1. amorphous SiO2 with 4.1 OH per nm², pentakis(dimethylamido)tantalum adsorbed, 1.45 nm² cell, gas at 10 Pa: transition-state theory on ωB97M-V//r²SCAN+rVV10 (remark: not checked against measurements; one patch of a glass that a learned potential made; the slab has a lower form) log₁₀ of the equilibrium fractional surface coverage of the undissociated molecule at 250 °C, reactions excluded -4.8